Computed values

According to DFT (r2SCAN), LaNiAl4 [Pmma] has a density of 4.63 g/cm³, an energy above competing phases of 79 meV/atom, a cohesive energy of 4.33 eV/atom and a states at Fermi level of 0.60 per eV per atom.
According to r2SCAN+rVV10, PrSF [P4/nmm] has a density of 5.82 g/cm³ and an energy above competing phases of -66 meV/atom. In the lab, PrSF (P4/nmm) shows a density of 5.97 g/cm³ (tetragonal PbFCl type, X-ray density).
At the DFT (r2SCAN) level, ZnInAsTe [R3m] shows a density of 5.56 g/cm³, an energy above competing phases of 10 meV/atom and a cohesive energy of 2.72 eV/atom.
At the DFT (r2SCAN) level, CsBaFe$_4$As$_4$ [P4/mmm] shows a density of 5.75 g/cm³, an energy above competing phases of 25 meV/atom, a cohesive energy of 3.81 eV/atom and a states at Fermi level of 0.58 per eV per atom.
According to r2SCANh, Ba$_{15}$MoP$_{48}$ [P1] has a density of 3.76 g/cm³ and an energy above competing phases of 74 meV/atom.
According to r2SCAN+rVV10, InGa$_2$Te$_3$ [C2/m] has a density of 5.44 g/cm³, an energy above competing phases of 17 meV/atom and a cohesive energy of 3.09 eV/atom.
At the r2SCAN+rVV10 level, LiGaSe2 [I-42d] shows a density of 4.24 g/cm³, an energy above competing phases of -75 meV/atom and a cohesive energy of 3.56 eV/atom. As measured, LiGaSe2 (Pna21) has a density of 4.24 g/cm³ (single crystal, calculated from X-ray cell).
At the r2SCAN+rVV10 level, Cu$_2$HgSiS$_4$ [I-42m] shows a density of 5.30 g/cm³, an energy above competing phases of -5 meV/atom and a cohesive energy of 3.76 eV/atom. Measurements on Cu2HgSiS4 (wurtz-stannite, Pmn21) find a density of 5.218 g/cm³ (300 K, X-ray).
According to DFT (r2SCAN), La2NiSb2 [P63/mmc] has a density of 6.84 g/cm³, an energy above competing phases of 53 meV/atom, a cohesive energy of 4.69 eV/atom and a states at Fermi level of 0.17 per eV per atom.
At the DFT (r2SCAN) level, PtGa15Sn8O32 [P1] shows a density of 5.38 g/cm³, an energy above competing phases of 179 meV/atom and a cohesive energy of 4.67 eV/atom.
At the r2SCAN+rVV10 level, stannite CuZn$_2$InS$_4$ shows a density of 4.51 g/cm³, an energy above competing phases of 5 meV/atom and a cohesive energy of 3.60 eV/atom.
According to DFT (r2SCAN), Pt$_7$Ge [Fm-3m] has a density of 19.55 g/cm³, an energy above competing phases of 37 meV/atom, a cohesive energy of 5.58 eV/atom and a states at Fermi level of 1.12 per eV per atom.
According to DFT (r2SCAN), Zn$_2$AlO$_2$N [Cmc2$_1$] has a density of 5.02 g/cm³ and a cohesive energy of 4.50 eV/atom.
At the DFT (r2SCAN) level, CsAg$_3$Se$_2$ [C2/m] shows a density of 6.43 g/cm³, an energy above competing phases of -18 meV/atom and a cohesive energy of 2.93 eV/atom.
At the r2SCAN+U level, BiNi$_2$BP$_2$O$_{10}$ [P2$_1$/m] shows a density of 5.39 g/cm³ and an energy above competing phases of -6 meV/atom. In the lab, BiNi2BP2O10 (phase not stated) shows a density of 5.37 g/cm³ (single crystal, calculated from X-ray cell).
At the DFT (r2SCAN) level, Li3Be2GeBi [P-4m2] (no spin) shows a density of 4.90 g/cm³, a cohesive energy of 2.75 eV/atom and a states at Fermi level of 0.038 per eV per atom.
According to DFT (r2SCAN), Ho$_3$Cu$_7$Si$_4$ [C2/m] has a density of 8.15 g/cm³, an energy above competing phases of 32 meV/atom and a states at Fermi level of 0.29 per eV per atom.
At the DFT (r2SCAN) level, ScTi$_3$C$_4$ [Pm-3m] shows a density of 4.60 g/cm³, an energy above competing phases of 115 meV/atom, a cohesive energy of 6.84 eV/atom and a states at Fermi level of 0.26 per eV per atom.
At the r2SCAN+rVV10 level, LiSb$_2$(PO$_4$)$_3$ [P2$_1$/c] shows a density of 3.90 g/cm³, an energy above competing phases of 30 meV/atom and a cohesive energy of 5.02 eV/atom.
At the DFT (r2SCAN) level, LaRu$_2$B$_2$ [Fddd] shows a density of 7.96 g/cm³, an energy above competing phases of -64 meV/atom, a cohesive energy of 6.37 eV/atom and a states at Fermi level of 0.38 per eV per atom.
At the DFT (r2SCAN) level, FeCoB$_2$ [Pmn2$_1$] shows a density of 7.23 g/cm³, a cohesive energy of 5.69 eV/atom and a states at Fermi level of 0.457 per eV per atom.
At the DFT (r2SCAN) level, CoPt$_5$ [Cmmm] shows a density of 19.38 g/cm³, an energy above competing phases of -6 meV/atom, a cohesive energy of 5.63 eV/atom and a states at Fermi level of 0.97 per eV per atom.
According to r2SCAN+rVV10, La$_3$InTe$_6$ [Pnnm] has a density of 6.51 g/cm³, an energy above competing phases of 9 meV/atom and a cohesive energy of 4.55 eV/atom.
At the r2SCANh level, Cu$_{18}$Sc$_{17}$VO$_{36}$ [P-3m1] shows a density of 4.64 g/cm³ and an energy above competing phases of 8 meV/atom.
At the r2SCAN+rVV10 level, B82-Zr$_2$Al [P6$_3$/mmc] shows a density of 5.68 g/cm³, an energy above competing phases of 12 meV/atom, a cohesive energy of 5.63 eV/atom and a states at Fermi level of 0.84 per eV per atom. Experimentally, Zr2Al (phase not stated) has a density of 5.654 g/cm³ (X-ray density).
At the DFT (r2SCAN) level, ScFe$_6$Ga$_6$ [Immm] shows a density of 7.37 g/cm³, an energy above competing phases of -24 meV/atom, a cohesive energy of 4.05 eV/atom and a states at Fermi level of 0.40 per eV per atom.
At the DFT-PBEsol level, Y$_4$ZnN$_3$ [P6$_3$/mmc] shows a density of 5.74 g/cm³, an energy above competing phases of 77 meV/atom and a states at Fermi level of 0.37 per eV per atom.
According to r2SCAN+rVV10, Sr$_2$Pb [Pnma] has a density of 5.52 g/cm³, an energy above competing phases of -81 meV/atom and a cohesive energy of 3.04 eV/atom.
According to DFT (r2SCAN), K$_2$ZnBr$_4$ [P2$_1$/m] has a density of 3.27 g/cm³, an energy above competing phases of -22 meV/atom and a cohesive energy of 2.83 eV/atom.
According to r2SCAN+rVV10, ordered YTe$_{0.8}$Se$_{0.2}$ [I4/m] has a density of 6.15 g/cm³, an energy above competing phases of 49 meV/atom, a cohesive energy of 5.08 eV/atom and a states at Fermi level of 0.43 per eV per atom.
At the DFT (r2SCAN) level, rock-salt LaS shows a density of 5.56 g/cm³, a cohesive energy of 5.88 eV/atom and a states at Fermi level of 0.586 per eV per atom. As measured, it has a density of 5.75 g/cm³ (cubic) and a cohesive energy of 281.16 kcal/mol, or 6.0961 eV per atom.
At the DFT (r2SCAN) level, Lu4InN3 [P63/mmc] shows a density of 10.97 g/cm³, an energy above competing phases of 11 meV/atom, a cohesive energy of 5.92 eV/atom and a states at Fermi level of 0.20 per eV per atom.